Computed values

thermal ALD of CoSi with Co(iPr-dad)2 precursor followed by SiH3CH3 co-reactant on CoSi(100) (Co/Si termination), doses: 10 Pa for 2 s then 100 Pa for 10 s, with 5 s purges, iPr-dad: 1,4-diisopropyl-1,4-diazabutadiene / a mean-field microkinetic model on optB88-vdW//rev-vdW-DF2 (worse than guessing on published processes) (remark: this model missed its lab check; growth from the precursor alone may be false; the model has no sink for the precursor's carbon, so any that stays limits growth; no growth of CoSi, with solid Si3N4 favoured; that may be false, as this functional puts deposition too far uphill) / net Co growth per cycle (100 °C) 0.00 atoms/nm² / net Si growth per cycle (100 °C) 0.00 atoms/nm²
periodic (001) heterostructure of rutile-structured TiO2 and SnO2, 1 and 3 cation planes in turn, stress-free, space group Cmmm, the ideal rutile cell's axes a ≤ b, single domain at 0 K and fixed strain / PBEsol (remark: the same calculation in r2SCAN+rVV10 missed its lab check; undoped rutile TiO2 comes out much too soft) / mean static permittivity 21.8 / static permittivity normal to the layers 19.9 / static permittivity along a 22.7 / static permittivity along b 22.7 / static permittivity along c 19.9
gas-phase reaction BMe2(NEt2) → BMe(NEt2) + Me / PBE0-D3(BJ) / B-C distance to the leaving ligand in the reactant 1.583 Å / total Wiberg-Mayer bond order to the leaving ligand 1.00 / relaxed force constant of the bond that breaks 347 N/m / Bader charge on the leaving ligand in the reactant -0.67 e / electronic dissociation energy to unrelaxed fragments 481 kJ/mol
gas-phase reaction W(NtBu)2(NEtMe)2 → W(NtBu)2(NEtMe) + NEtMe / a collision-limit estimate on ωB97M(2)//PBE0-D3(BJ) (remark: not checked against measurements) / log10 of an upper bound on the high-pressure rate constant in s⁻¹ (200 °C) -19.0 / log10 of an upper bound on the high-pressure rate constant in s⁻¹ (300 °C) -12.0 / log10 of an upper bound on the high-pressure rate constant in s⁻¹ (400 °C) -7.1
IrF adsorbed on Ir(211) with an N precoverage of 3.7 nm⁻², surface cell area 1.09 nm² / optB88-vdW//rev-vdW-DF2 (remark: the same calculation in rev-vdW-DF2 missed its lab check on clean surfaces) / formation energy (against Ir(s), HF(g) and H2(g)) -0.01 eV / change in adsorption energy from the clean surface (positive if weaker) 0.30 eV
ZnO (P63mc) with Zr on 2.78% of the Zn sites (1.2×10²¹ cm⁻³), periodic array of neutral dopants, at the undoped r2SCAN lattice, no spin-orbit coupling / r2SCAN (remark: the same calculation in HSE06 missed its lab check) / calculated change in the band gap (undoped host with as many electrons in jellium) -0.050 eV / rise of the absorption edge (undoped host with as many electrons in jellium) 1.854 eV / optical effective mass (undoped host with as many electrons in jellium) 0.565 m_e / unscreened plasma energy (undoped host with as many electrons in jellium) 2.40 eV
gas-phase reaction SeMe(SMe) → SeMe + SMe / a collision-limit estimate on r2SCAN-D4//PBE0-D3(BJ) (remark: not checked against measurements) / log10 of an upper bound on the high-pressure rate constant in s⁻¹ (200 °C) -7.7 / log10 of an upper bound on the high-pressure rate constant in s⁻¹ (300 °C) -3.3 / log10 of an upper bound on the high-pressure rate constant in s⁻¹ (400 °C) -0.2
amorphous InGaZnO4 of low density (4.75 g/cm³), In atom (bonded to 5 O; to 6 O without the defect; 2.53 Å from the defect) at an O vacancy (charge 0; the missing O was bonded to 3 In and 1 Ga; nearest metals In at 1.6 Å, In at 2.2 Å, In at 2.5 Å, Ga at 2.6 Å and Zn at 3.4 Å) / HSE06 on r2SCAN geometries (remark: such values missed their lab check, which had only other elements; a learned potential made the glass) / quadrupole coupling C_Q of ¹¹⁵In 168 MHz
free pair of neutral niobium and lanthanum atoms, classical trajectories on the repulsive branch of the lowest potential curve found, at the stated c.m. energy / scalar-relativistic LDA (remark: not checked against measurements) / momentum-transfer cross section (at 100 eV) 5.26 Å² / momentum-transfer cross section (at 300 eV) 3.45 Å² / momentum-transfer cross section (at 1000 eV) 1.92 Å² / momentum-transfer cross section (at 3000 eV) 1.04 Å²
N dopant at the O site of amorphous Ga-Zn-O with cation ratio Ga:Zn = 1:5, mean of the values at the individual sites / HISS (remark: a learned potential made the glass; not checked against measurements, and a related check on crystals missed) / reaction energy of filling the O vacancy (negative if favourable) (from ½N2, charge 0 when empty and -1 when filled, Fermi level at the conduction band minimum) -0.34 eV / reaction energy of filling the O vacancy (negative if favourable) (from ½N2, charge +2 when empty and -1 when filled, Fermi level at the conduction band minimum) -1.85 eV
NH2/NH-terminated amorphous Si3N4 (4.3 NH2/nm², 4.3 NH/nm²), reaction C4H11N* → C4H8 + H2N* + H* at a full inhibitor layer of butylamine (bound by BuNH2 → C4H11N*; 1.7 per nm²), 1.16 nm² supercell / transition-state theory on optB88-vdW//r2SCAN+rVV10 (remark: r2SCAN+rVV10 missed its lab check on layers' densities and losses; its edge-sharing tetrahedra may be unusually reactive; one patch of a glass that a learned potential made; other bonds change too; the initial surface has a lower form; the loss may only thin the layer; the slab has a lower form) / log10 of the net rate per site in s⁻¹, ignoring competing reactions (150 °C) -4.3 / log10 of the net rate per site in s⁻¹, ignoring competing reactions (250 °C) -1.0 / log10 of the net rate per site in s⁻¹, ignoring competing reactions (350 °C) 1.2 / log10 of the net rate per site in s⁻¹, ignoring competing reactions (450 °C) 2.8
clean Si0.5Ge0.5(001)-2×1, band of the Si-H stretch of SiH bonded to Ge and two Si (one mode per cell) at the reacting site after the step AsH3(g) → AsH2* + H* (at the two atoms of one dimer (bare Si and bare Si)), cell area 2.5 nm² / rev-vdW-DF2 (remark: the product may have lower forms) / harmonic wavenumber 2080 cm-1
amorphous ternary oxide containing gallium and zinc in a mole ratio of 5 to 1, Ga atom (bonded to 4 O; to 5 O without the defect; 2.23 Å from the defect) at an O vacancy (charge +2; the missing O was bonded to 2 Ga and 2 Zn; nearest metals Ga at 2.2 Å, Ga at 2.4 Å, Zn at 2.5 Å, Zn at 2.7 Å and Ga at 3.0 Å) / LAK on r2SCAN geometries (remark: such values missed their lab check; a learned potential made the glass; includes a lasting rearrangement of the glass) / quadrupole coupling C_Q of ⁷¹Ga 19.3 MHz
vanadium disilicide (space group P6_222), chlorine dopant on a silicon site / PBEsol (remark: not checked against measurements) / formation energy relative to that of Cl's most stable site (extreme V-rich limit, where a native defect costs no energy) 0.00 eV / formation energy relative to that of Cl's most stable site (extreme Si-rich limit, where a native defect costs no energy) 1.11 eV / formation energy relative to that of Cl's most stable site (chemical potentials midway between their two extremes) 0.00 eV
rutile TiO2, (111) film clamped to the lattice of SnO2, space group Cc, the ideal rutile cell's axes a ≤ b / PBEsol on r2SCAN+rVV10 geometries (remark: this method missed its lab check) / optical permittivity along a 6.38 / optical permittivity along b 6.38 / optical permittivity along c 8.12
the gas-phase reaction [InMe2Cl]2 → 2 InMe2Cl / ωB97M-V//PBE0-D3(BJ) / dissociation enthalpy at 298 K 134.9 kJ/mol / Gibbs energy of reaction at 298 K and 1 bar 86 kJ/mol / Gibbs energy of reaction at 500 K and 1 bar 50 kJ/mol / Gibbs energy of reaction at 700 K and 1 bar 14 kJ/mol